compound & symmetry & system & method & result \\
\hline
6H-SiC & - & Cl on the C site (site 1 of 3), sublattice concentration 1/24 & r2SCAN & cell length a 3.103 Å; lattice parameter c 15.26 Å; volume change per atom 2.652 % \\
ZrV2O7 & Pa-3 & As substituting for O (next to 1 V), 1 in 28 & HSE06 & cell length a 8.934 Å; mean shortest interatomic distance from the doping site 2.293 Å; volume change per atom 1.524 % \\